Computed values

compound  system  method  shortest W-O bond length between adsorbate and surface [Å]  shortest hydrogen bond donated by surface O-H groups, H···F distance [Å]  largest change in W–F bond distance upon adsorption [Å]  largest change in W–O bond distance upon adsorption [Å]
WOF4 on α-cristobalite SiO2(101) with 4.9 single silanols per nm²  intact molecule, surface coverage 0.61 nm^-2  r2SCAN+rVV10  2.34  1.88  0.036  0.003